## 4H-SiC (P63mc, no. 186), titanium–carbon defect pair (Ti_Si–C_Si), 4H polytype, charge 0, on the Si site with 4 C at 1.88 to 1.89 Å, atom: C with 3 Si at 1.86 Å and 1 Ti at 2.02 Å, 2.0 Å from the defect
r2SCAN results
net Bader charge on C in the ground state: -2.53 e
Bader charge difference Δq of C (defective minus pristine crystal): 0.20 e

## dried amorphous SiO2 substrate with exposed, strained silicon sites and 1.4 × 10¹⁴ free OH groups per cm², C atom (bonded to O and Co; one of 2 alike) of intact adsorbed CoCp(CO)2, coverage 0.69 per nm²
r2SCAN on r2SCAN+rVV10 geometries results
remark: one small patch, and a learned potential made the glass; the surface is metastable, as it has a lower form; at best metastable, as a reacted form is lower; less sure, as electrons probably drifted into a level that the hole pulls down
net Bader charge of the core-ionized carbon atom, core-hole charge included: 0.47 e
increase in the adsorbate's Bader electron population with the core hole (an overestimate of the charge transfer): 0.19